With HSE06, we obtain for a (10-10)-oriented surface of HfRh3Ge2 in P6_3/mmc, hexagonal (11.0 Å film) a DOS near E_F (about ±0.2 eV) of 0.273 states/eV per atom.

With r²SCAN+D3(BJ), we obtain for a (001)-oriented surface of Ti2NbSi6 in C222, orthorhombic (19.7 Å film) a DOS near E_F (about ±0.2 eV) of 0.401 states/eV per atom.

With GAM, we obtain for VMo2CrN4 in P3m1, trigonal a DOS near E_F (about ±0.2 eV) of 0.448 states/eV per atom.

With r2SCAN, we obtain for the (11-20) surface of GdAl2Si2 in P-3m1 (4.2 Å film) a DOS near E_F (about ±0.2 eV) of 0.386 states/eV per atom, a spin polarization around the Fermi energy of 7.35 % and a maximum local spin moment of 6.856 μB.

With r²SCAN+D3(BJ), we obtain for NbSnS2Se2 in C2/m a DOS near E_F (about ±0.2 eV) of 0.416 states/eV per atom.

With PBEsol, we obtain for a (101)-oriented surface of anti-rutile Ti2N (5.1 Å film) a DOS near E_F (about ±0.2 eV) of 1.060 states/eV per atom.

Calculations on a (110) film of VWFe2 (about 8 Å thick, with Ni for the outermost Fe) with HSE06 yield a DOS near E_F (about ±0.2 eV) of 0.499 states/eV per atom.

Calculations on a (001) film of NiAu2 (about 13 Å thick, with Ag for the outermost Au) with PBEsol yield a DOS near E_F (about ±0.2 eV) of 0.833 states/eV per atom, a spin polarization around the Fermi energy of -31.54 % and a maximum local spin moment of 0.248 μB.

With HSE06, we obtain for a (001) film of YAl (about 11 Å thick, with Ga for the outermost Al) a DOS near E_F (about ±0.2 eV) of 0.597 states/eV per atom.

Calculations on a (110)-oriented surface of Hf3RhCu2 in P4/mmm, tetragonal (9.2 Å film) with r2SCAN yield a DOS near E_F (about ±0.2 eV) of 0.876 states/eV per atom.

Calculations on a (010)-oriented surface of Sc3CoCu2 in Cmmm, orthorhombic (6.7 Å film) with HSE12s yield a DOS near E_F (about ±0.2 eV) of 0.430 states/eV per atom.

Calculations on a (110)-oriented surface of ScNi5Al4 in P4/mmm, tetragonal (8.2 Å film) with LDA (VWN) yield a DOS near E_F (about ±0.2 eV) of 0.561 states/eV per atom.